Calculated properties

Task: estimate the vdW-DF2 result for a C14 Laves phase TiCr₂(101̄0) slab (thickness t = 12.5 Å) (remark: doubtful: it includes the strain energy of another functional's geometry).
Answer: surface energy per unit area 2.44 J m⁻²

Q: What does HSE06 give for a Tl₂MnSnTe₄(100) slab (I4̄2m, #121) (thickness t = 12.6 Å) (remark: not the ground state)?
A: The magnetic moment per atom is 0.62 μB per atom.

Q: What does PBEsol give for silver incorporated on the indium sublattice (Ag_In) in Rh₃In₃Ga (R3̄m, #166) (x_Ag = 8.33%)?
A: The near-Fermi-level density of states (DOS, window half-width ≈ 0.4 eV) is 0.479 states/eV per atom.

Task: estimate the HSE06 result for a (100)-oriented slab of Pd₂ZnIn₂ (about 10 Å thick, orientation given in the ordered crystal's axes, with magnesium in place of the outermost indium).
Answer: near-Fermi-level density of states (DOS, window half-width ≈ 0.2 eV) 0.255 states/eV per atom

Task: estimate the r2SCAN+rVV10 result for indium incorporated on the tin sublattice (In_Sn) (site 2 of 3) in Sn₃PtS₃Se₅ (P3m1, #156) (1 of 9 replaced).
Answer: calculated widest band gap in the vicinity of the Fermi level 0.397 eV and calculated gap between the highest occupied and lowest unoccupied levels 0.000 eV

Task: estimate the HSE06 result for vanadium incorporated on the niobium sublattice in wolframite-type gallium niobate (1 of 8 replaced).
Answer: calculated widest band gap in the vicinity of the Fermi level 4.098 eV and calculated gap between the highest occupied and lowest unoccupied levels 4.098 eV

Task: estimate the PBEsol result for a (100) film of Fe5Rh (about 13 Å thick, with Os for the outermost Fe).
Answer: workfunction 5.31 eV

Q: What does HSE12s give for cadmium incorporated on the gold sublattice (Cd_Au) (14-fold site) in Mg₄Au₃As (R3̄m, #166) (1 of 12 replaced)?
A: The near-Fermi-level density of states (DOS, window half-width ≈ 0.4 eV) is 0.249 states/eV per atom.